Calculated properties

[r²SCAN] AgZn2AlSe4 (I-42m, tetragonal), (100) surface plane, 5.8-Å-thick slab: specific surface energy = 0.6 J/m²
[r²SCAN] Ta4MoVC6 (C2/m, monoclinic), (110) surface plane, 8.8-Å-thick slab: specific surface energy = 2.4 J/m²
[GGA-PBEsol] ordered Ge0.5Si0.5O2 (Cmmm, orthorhombic), (010) surface plane, 9.2-Å-thick slab: specific surface energy = 1.2 J/m²
[BEEF-vdW] Cd2OSe (Cmc2_1, orthorhombic), (100) surface plane, 9.3-Å-thick slab (remark: doubtful: it includes the strain energy of another functional's geometry): specific surface energy = 0.5 J/m²
[GGA-PBEsol] SrMgPdGe2 (I-4m2, tetragonal), (100) surface plane, 4.3-Å-thick slab: specific surface energy = 0.9 J/m²
[HSE] RuCo4Ni (Amm2, orthorhombic), (110) surface plane, 6.4-Å-thick slab (remark: doubtful: it includes the strain energy of another functional's geometry): specific surface energy = 1.7 J/m²
[r²SCAN] Li2ZrF6 (P-31m), (10-11) surface, 9.5 Å film: specific surface energy = 0.5 J/m²
[MACE-MPA-0 (machine-learned potential)] BaLaCuS3 (P21/m), (010) surface, 6.1 Å film: specific surface energy = 0.7 J/m²
[r²SCAN] Sc3Cu4Si2 (P-62m, hexagonal), (10-10) surface plane, 11.0-Å-thick slab: specific surface energy = 1.9 J/m²
[r²SCAN] UCoP2 (P4/nmm, tetragonal), (100) surface plane, 3.6-Å-thick slab (remark: doubtful): specific surface energy = 1.4 J/m²
[HSE] Ti3MoN2 (C2/m, monoclinic), (100) surface plane, 8.5-Å-thick slab (remark: doubtful: it includes the strain energy of another functional's geometry): specific surface energy = 1.8 J/m²
[r²SCAN] SrRuNiO6 (P312, trigonal), (11-20) surface plane, 7.5-Å-thick slab (remark: doubtful): specific surface energy = 0.8 J/m²
[r2SCAN+rVV10] MgMnCu2S4 (I-42m), (100) surface, 10.6 Å film (remark: doubtful: it includes the strain energy of another functional's geometry): specific surface energy = 0.9 J/m²
[r²SCAN] YbAuIn2 (Cmcm, orthorhombic), (001) surface plane, 11.3-Å-thick slab (remark: doubtful: it includes the strain energy of another functional's geometry): specific surface energy = 1.0 J/m²
[SevenNet-0 (machine-learned potential)] AgZn4 (I4/m, tetragonal), (110) surface plane, 4.3-Å-thick slab: specific surface energy = 0.8 J/m²
[r2SCAN+rVV10] ScNiSn (P-62m, hexagonal), (10-10) surface plane, 6.2-Å-thick slab: specific surface energy = 1.8 J/m²
[HSE] CsCdAs (P4/nmm, tetragonal), (100) surface plane, 13.8-Å-thick slab: specific surface energy = 0.3 J/m²
[HSE] Zn2SiF8 (C2/m, monoclinic), (010) surface plane, 9.7-Å-thick slab: specific surface energy = 0.4 J/m²
[r2SCAN+rVV10] CrRu2 (C2/m, monoclinic), (100) surface plane, 18.5-Å-thick slab: specific surface energy = 3.3 J/m²
[HSEsol] CrB-type titanium monoboride, (100) surface plane, 8.1-Å-thick slab (remark: doubtful: it includes the strain energy of another functional's geometry): specific surface energy = 3.7 J/m²
[PET-OMat-S (machine-learned potential)] Sc4ZrRh (C2/m), (110) surface, 6.3 Å film: specific surface energy = 1.3 J/m²
[GGA-PBEsol] Ti2VPd8 (C2/m, monoclinic), (001) surface plane, 11.9-Å-thick slab: specific surface energy = 2.1 J/m²
[PET-MAD-S 1.6 (machine-learned potential)] SnGe2Se2Te (Cmc2_1, orthorhombic), (110) surface plane, 17.1-Å-thick slab: specific surface energy = 0.1 J/m²
[MS0] MoSi2-type Au2Al (I4/mmm, tetragonal), (101) surface plane, 6.2-Å-thick slab (remark: doubtful: it includes the strain energy of another functional's geometry): specific surface energy = 1.4 J/m²
[DFT-LDA] CaYAgS3 (P2_1/m, monoclinic), (010) surface plane, 7.8-Å-thick slab (remark: doubtful: it includes the strain energy of another functional's geometry): specific surface energy = 0.9 J/m²
[PET-OMat-S (machine-learned potential)] SrCoGe2O6 (C2/c, monoclinic), (001) surface plane, 7.9-Å-thick slab: specific surface energy = 0.7 J/m²
[GGA-PBEsol] BaIrGaO6 (P312, trigonal), (11-20) surface plane, 5.2-Å-thick slab: specific surface energy = 0.5 J/m²
[PET-OMAD-S (machine-learned potential)] ScSbTe (I4/mmm, tetragonal), (100) surface plane, 6.2-Å-thick slab: specific surface energy = 0.7 J/m²
[PET-MAD-S 1.6 (machine-learned potential)] Pt5Ag (P4/mmm), (110) surface, 5.9 Å film: specific surface energy = 1.8 J/m²
[HSE] Ba2IrPdIn4 (Amm2, orthorhombic), (010) surface plane, 9.0-Å-thick slab (remark: doubtful: it includes the strain energy of another functional's geometry): specific surface energy = 0.8 J/m²
[r2SCAN+D3(BJ)-ATM] K3InBr4 (I4/mmm), (100) surface, 9.8 Å film: specific surface energy = 0.2 J/m²
[GGA-PBEsol] TiAlV2C4 (C2/m, monoclinic), (010) surface plane, 5.9-Å-thick slab: specific surface energy = 3.2 J/m²